amorphous gallium zinc oxide with an atomic Ga:Zn ratio of 1:5, H atom (neighbours Zn at 1.68 Å (which has 3 O), Zn at 1.68 Å (3 O); nearest O at 2.83 and 2.91 Å) at an O vacancy holding one H (charge 0; as H on metal; the missing O was bonded to 4 Zn; nearest metals Zn at 2.0 Å, Zn at 2.0 Å, Zn at 2.1 Å, Zn at 2.3 Å and Zn at 3.5 Å) by HSE06 on r2SCAN geometries (remark: not checked against measurements; a learned potential made the glass; it may ionize in a larger cell; this form is never the stable one in HSE06) => one-third of the trace of the ¹H hyperfine tensor 58.6 MHz, A_min(¹H) (hyperfine principal value of smallest magnitude) 54.2 MHz, intermediate-magnitude principal value of the ¹H hyperfine tensor 54.8 MHz, principal value of A(¹H) with the largest magnitude 66.7 MHz